Relaxed structures from a DFT study of these cases:
- rock-salt MgO with 8 Zn for Mg in 16 formula units; one quasi-random cell, stress-free
- wurtzite MgO with 8 Zn for Mg in 16 formula units; one quasi-random cell, stress-free
- wurtzite ZnO; stress-free

They can include metastable forms, forms that only their symmetry keeps from distorting, and reference structures, such as a clean host or a free molecule. Many lattices were held, and may come from another functional. Learned potentials proposed many of the starting structures, and made any amorphous part.

A crystal, started in the rock salt structure (8 Mg, 16 O and 8 Zn atoms), relaxed in PBEsol with the lattice free:
32
Lattice="4.2457 4.2403 4.2431 4.2404 4.2403 -4.2378 -4.2405 4.2351 -4.2431" pbc="T T T"
O 0.025 8.464 -6.362
Mg -2.091 6.329 -4.25
O 0.025 6.334 -4.222
Mg 2.139 6.337 -4.242
O 2.16 8.439 -4.241
Zn 0.017 8.453 -4.239
Zn 2.149 10.575 -4.245
Zn -2.093 4.213 -2.122
O 0.023 4.216 -2.102
Zn 2.141 4.219 -2.114
Mg 0.024 6.335 -2.122
O 2.146 6.335 -2.121
Mg 4.268 6.33 -2.116
O -2.095 6.355 -2.147
Zn 2.148 8.45 -2.123
O 4.287 8.435 -2.138
O 0.006 8.453 -2.121
O 2.133 10.572 -2.105
Zn 4.273 10.572 -2.123
O 0.023 2.122 -0.003
Mg 0.019 4.219 0.001
O 2.121 4.218 0.023
O 0.047 6.315 -0.024
Mg 2.145 6.342 0.002
O 4.246 6.337 -0.001
Zn 0.025 8.461 -0.004
O 2.147 8.455 0
Zn 4.269 8.455 0
O 6.387 8.474 -0.014
Mg 2.145 4.216 2.124
O 2.173 6.312 2.12
Mg 4.276 6.337 2.115

A crystal, started in the rock salt structure (8 Mg, 16 O and 8 Zn atoms), relaxed in r2SCAN+rVV10 with the lattice free:
32
Lattice="4.2286 4.2252 4.2267 4.2256 4.2251 -4.2236 -4.2253 4.2219 -4.2265" pbc="T T T"
O 0.024 8.443 -6.339
Mg -2.088 6.311 -4.23
O 0.024 6.313 -4.203
Mg 2.135 6.315 -4.228
Zn 0.015 8.423 -4.223
O 2.158 8.405 -4.226
Zn 2.139 10.537 -4.231
Zn -2.086 4.199 -2.114
O 0.023 4.202 -2.09
Zn 2.132 4.204 -2.108
O -2.088 6.338 -2.141
Mg 0.023 6.313 -2.114
O 2.138 6.314 -2.114
Mg 4.252 6.312 -2.113
O 0.001 8.425 -2.114
Zn 2.137 8.42 -2.115
O 4.275 8.403 -2.136
O 2.118 10.537 -2.093
Zn 4.255 10.533 -2.116
O 0.023 2.117 -0.002
Mg 0.022 4.203 0
O 2.11 4.203 0.025
O 0.049 6.29 -0.027
Mg 2.136 6.317 0.001
O 4.227 6.315 -0.002
Zn 0.023 8.432 -0.005
O 2.138 8.426 -0.001
Zn 4.251 8.426 -0.001
O 6.363 8.45 -0.022
Mg 2.137 4.202 2.113
O 2.165 6.288 2.112
Mg 4.255 6.315 2.11

A crystal, started in the rock salt structure (8 Mg, 16 O and 8 Zn atoms), relaxed in LDA with the lattice free:
32
Lattice="4.1968 4.1914 4.194 4.1911 4.1913 -4.1883 -4.1911 4.1857 -4.194" pbc="T T T"
O 0.025 8.365 -6.288
Mg -2.067 6.256 -4.201
O 0.025 6.26 -4.174
Mg 2.115 6.264 -4.193
O 2.134 8.342 -4.192
Zn 0.016 8.355 -4.188
Zn 2.124 10.452 -4.196
Zn -2.068 4.164 -2.098
O 0.023 4.167 -2.078
Zn 2.116 4.171 -2.089
O -2.07 6.28 -2.122
Mg 0.024 6.261 -2.097
O 2.121 6.261 -2.096
Mg 4.219 6.256 -2.092
O 4.236 8.338 -2.112
O 0.007 8.355 -2.096
Zn 2.123 8.351 -2.098
O 2.11 10.449 -2.082
Zn 4.225 10.448 -2.098
O 0.023 2.097 -0.003
Mg 0.019 4.171 0.001
O 2.097 4.169 0.022
O 0.046 6.243 -0.023
Mg 2.12 6.268 0.002
O 4.198 6.263 -0.001
Zn 0.026 8.364 -0.005
O 2.123 8.357 0
Zn 4.22 8.357 0.001
O 6.314 8.376 -0.013
Mg 2.121 4.167 2.099
O 2.148 6.239 2.096
Mg 4.227 6.264 2.09

A crystal, started in the wurtzite structure (8 Mg, 16 O and 8 Zn atoms), loosely relaxed in PBEsol with the lattice free:
32
Lattice="6.9236 -0.0006 -0.0001 -0.0006 5.9951 4.2984 0.0005 -6.0012 4.3069" pbc="T T T"
Zn 0.004 -2.011 2.145
Zn 3.464 -2.001 2.144
Mg 5.202 0.987 2.137
O 3.472 2 2.133
O 1.722 -0.999 2.175
O 5.207 -1.007 2.178
Zn 1.72 1.013 2.151
O 6.913 1.994 2.189
O 0.004 4.002 4.242
O 1.719 -4.995 4.295
O 5.183 -4.998 4.295
Mg 3.443 -3.987 4.296
Zn 6.922 -4 4.299
O 0.007 -2.013 4.341
O 3.459 -2.007 4.283
Mg 1.742 -0.999 4.287
Mg 5.187 -1.019 4.289
O 1.739 1.002 4.289
O 5.183 0.993 4.289
Mg 0.004 1.989 4.293
Mg 3.457 2.004 4.285
O 3.46 4.012 4.295
Zn 1.726 5.012 4.285
Zn 5.201 4.996 4.282
Mg 0.007 -2.01 6.445
Zn 3.467 -1.986 6.435
O 1.734 -0.996 6.402
O 5.201 -1.002 6.4
Zn 1.733 1.003 6.429
Mg 5.191 0.986 6.443
O 3.47 1.992 6.444
O 6.915 1.996 6.394

A crystal, started in the wurtzite structure (8 Mg, 16 O and 8 Zn atoms), relaxed in PBEsol with the lattice free:
32
Lattice="6.5111 -0.0009 0.0002 -0.0007 5.6323 5.1496 0.001 -5.6433 5.1616" pbc="T T T"
O 1.66 -0.933 1.99
O 4.923 -0.949 1.995
O 0.028 1.89 1.994
O 3.297 1.891 1.977
Zn 0.04 -1.906 2.588
Zn 3.287 -1.896 2.577
Mg 4.917 0.935 2.571
Zn 1.663 0.963 2.58
O 0.034 3.765 4.529
O 3.288 3.781 4.545
O 1.652 -4.696 4.551
O 4.903 -4.694 4.572
O 0.036 -1.882 4.573
O 3.29 -1.891 4.555
O 4.916 0.946 4.551
O 1.662 0.952 4.56
Mg 1.674 -0.934 5.109
Mg 4.908 -0.943 5.124
Mg 0.034 1.892 5.135
Mg 3.288 1.899 5.129
Zn 1.648 4.709 5.147
Zn 0.029 -3.769 5.166
Mg 3.271 -3.759 5.16
Zn 4.929 4.702 5.155
O 1.668 -0.934 7.092
O 4.935 -0.932 7.105
O 0.025 1.866 7.112
O 3.298 1.868 7.115
Mg 0.048 -1.863 7.714
Zn 3.3 -1.849 7.717
Zn 1.661 0.941 7.714
Mg 4.917 0.931 7.742

A crystal, started in the wurtzite structure (8 Mg, 16 O and 8 Zn atoms), loosely relaxed in r2SCAN+rVV10 with the lattice free:
32
Lattice="6.4943 -0.0007 0.0001 -0.0005 5.6196 5.1311 0.0007 -5.6266 5.1387" pbc="T T T"
O 1.655 -0.93 1.983
O 4.909 -0.931 1.989
O 0.021 1.889 1.992
O 3.296 1.882 1.963
Zn 0.036 -1.897 2.575
Zn 3.28 -1.889 2.565
Mg 4.904 0.938 2.565
Zn 1.66 0.962 2.567
O 1.658 -4.676 4.537
O 4.888 -4.675 4.538
O 3.282 -1.88 4.547
O 4.902 0.944 4.534
O 0.033 3.749 4.509
O 3.281 3.759 4.534
O 0.035 -1.866 4.56
O 1.659 0.949 4.55
Zn 0.029 -3.755 5.141
Mg 3.27 -3.744 5.134
Mg 1.669 -0.93 5.094
Mg 4.896 -0.935 5.107
Mg 0.033 1.884 5.111
Mg 3.281 1.888 5.111
Zn 1.645 4.695 5.124
Zn 4.916 4.693 5.134
O 1.655 -0.935 7.067
O 4.925 -0.923 7.078
O 0.019 1.864 7.079
O 3.294 1.863 7.085
Mg 0.043 -1.857 7.681
Zn 3.291 -1.844 7.686
Zn 1.653 0.941 7.682
Mg 4.904 0.931 7.702

A crystal, started in the wurtzite structure (8 Mg, 16 O and 8 Zn atoms), loosely relaxed in LDA with the lattice free:
32
Lattice="6.4373 -0.0009 0.0002 -0.0006 5.568 5.0891 0.0009 -5.5801 5.1023" pbc="T T T"
O 1.641 -0.922 1.966
O 4.867 -0.942 1.97
O 0.031 1.866 1.969
O 3.257 1.87 1.956
Zn 3.25 -1.874 2.547
Mg 4.861 0.923 2.539
Zn 0.04 -1.883 2.557
Zn 1.645 0.949 2.55
O 1.63 -4.646 4.498
O 4.849 -4.643 4.522
O 0.036 -1.865 4.519
O 3.252 -1.871 4.5
O 1.644 0.941 4.505
O 4.86 0.935 4.498
O 0.034 3.725 4.478
O 3.25 3.742 4.491
Zn 0.029 -3.727 5.106
Mg 3.232 -3.719 5.099
Mg 1.655 -0.924 5.051
Mg 4.853 -0.933 5.065
Mg 0.034 1.872 5.075
Mg 3.251 1.879 5.069
Zn 4.873 4.648 5.094
Zn 1.63 4.655 5.087
O 1.652 -0.923 7.013
O 4.877 -0.924 7.024
O 0.028 1.847 7.032
O 3.258 1.849 7.034
Mg 0.049 -1.843 7.625
Zn 3.262 -1.831 7.627
Zn 1.642 0.929 7.624
Mg 4.861 0.921 7.651
